Simulation summary

When BaNd2NiO5 (Immm) is calculated with derived from the RPA on the spins' coupling (on r²SCAN+U's orbitals), the lead of the best antiparallel order over parallel spins by the RPA is 52 meV per magnetic atom.
We ran derived from the RPA on the spins' coupling (on r²SCAN+U's orbitals) on SrV2O5 (Pmmn) and found that its lead of the best antiparallel order over parallel spins by the RPA is 16 meV per magnetic atom.
We ran derived from the RPA on the spins' coupling (on r²SCAN+U's orbitals) on KNi3(PO4)(P2O7) (P21/c) (remark: too small to rank the orders) and found that its lead of the best antiparallel order over parallel spins by the RPA is 0.2 meV per magnetic atom.
When CaMnSe2 (R-3m) is calculated with derived from the RPA on the spins' coupling (on r²SCAN+U's orbitals) (remark: too small to rank the orders), the lead of the best antiparallel order over parallel spins by the RPA is 1 meV per magnetic atom.
When MoF3 (R-3c) is calculated with derived from the RPA on the spins' coupling (on r²SCAN+U's orbitals), the lead of the best antiparallel order over parallel spins by the RPA is 28 meV per magnetic atom.
We ran derived from the RPA on the spins' coupling (on r²SCAN+U's orbitals) on LuVO3 perovskite (remark: too small to rank the orders) and found that its lead of the best antiparallel order over parallel spins by the RPA is 0.0 meV per magnetic atom.
We ran derived from the RPA on the spins' coupling (on r²SCAN+U's orbitals) on Ba2NiUO6 (Fm-3m) (remark: too small to rank the orders) and found that its lead of the best antiparallel order over parallel spins by the RPA is -2 meV per magnetic atom.
We ran derived from the RPA on the spins' coupling (on r²SCAN+U's orbitals) on NaV2O4 (C2/c) (remark: too small to rank the orders) and found that its lead of the best antiparallel order over parallel spins by the RPA is 0.2 meV per magnetic atom.
We ran derived from the RPA on the spins' coupling (on r²SCAN+U's orbitals) on MnGa2Se4 (I-4) (remark: too small to rank the orders) and found that its lead of the best antiparallel order over parallel spins by the RPA is 0.1 meV per magnetic atom.
When CoO2 (C2/m) is calculated with derived from the RPA on the spins' coupling (on r²SCAN+U's orbitals), the lead of the best antiparallel order over parallel spins by the RPA is 68 meV per magnetic atom.
We ran derived from the RPA on the spins' coupling (on r²SCAN+U's orbitals) on CoSb2O3Br2 (P-1) (remark: too small to rank the orders) and found that its lead of the best antiparallel order over parallel spins by the RPA is 3 meV per magnetic atom.
We ran derived from the RPA on the spins' coupling (on r²SCAN+U's orbitals) on Li4FeSbO6 (C2) (remark: too small to rank the orders) and found that its lead of the best antiparallel order over parallel spins by the RPA is 2 meV per magnetic atom.
We ran derived from the RPA on the spins' coupling (on r²SCAN+U's orbitals) on CuMg9O10 (C2/m) and found that its lead of the best antiparallel order over parallel spins by the RPA is -0.6 meV per magnetic atom.
When ZnFeO(PO4) (Cc) is calculated with derived from the RPA on the spins' coupling (on r²SCAN+U's orbitals), the lead of the best antiparallel order over parallel spins by the RPA is 96 meV per magnetic atom.
When ZrV3O9 (Cc) is calculated with derived from the RPA on the spins' coupling (on r²SCAN+U's orbitals) (remark: too small to rank the orders), the lead of the best antiparallel order over parallel spins by the RPA is 0.5 meV per magnetic atom.
We ran derived from the RPA on the spins' coupling (on r²SCAN+U's orbitals) on LiCrGe2O6 (C2/c) (remark: too small to rank the orders) and found that its lead of the best antiparallel order over parallel spins by the RPA is 0.0 meV per magnetic atom.
When Fe2(C2O4)(HPO4)2·2H2O (P-1) is calculated with derived from the RPA on the spins' coupling (on r²SCAN+U's orbitals), the lead of the best antiparallel order over parallel spins by the RPA is 8 meV per magnetic atom.
We ran derived from the RPA on the spins' coupling (on r²SCAN+U's orbitals) on Fe2TiO4 (C2/c) and found that its lead of the best antiparallel order over parallel spins by the RPA is 35 meV per magnetic atom.
We ran derived from the RPA on the spins' coupling (on r²SCAN+U's orbitals) on Na2MnO3 (C2/m) and found that its lead of the best antiparallel order over parallel spins by the RPA is 29 meV per magnetic atom.
We ran derived from the RPA on the spins' coupling (on r²SCAN+U's orbitals) on Cs2V5O13 (I4mm) (remark: too small to rank the orders) and found that its lead of the best antiparallel order over parallel spins by the RPA is 3.8 meV per magnetic atom.
When CaMnF5 (C2/c) is calculated with derived from the RPA on the spins' coupling (on r²SCAN+U's orbitals), the lead of the best antiparallel order over parallel spins by the RPA is 19 meV per magnetic atom.
We ran derived from the RPA on the spins' coupling (on r²SCAN+U's orbitals) on Li4Al3Cr3Sb2O16 (Cm) and found that its lead of the best antiparallel order over parallel spins by the RPA is 18 meV per magnetic atom.
We ran derived from the RPA on the spins' coupling (on r²SCAN+U's orbitals) on ZnMnO3 (R-3) (remark: too small to rank the orders) and found that its lead of the best antiparallel order over parallel spins by the RPA is -2 meV per magnetic atom.
When FeO (C2/c) is calculated with derived from the RPA on the spins' coupling (on r²SCAN+U's orbitals), the lead of the best antiparallel order over parallel spins by the RPA is 57 meV per magnetic atom.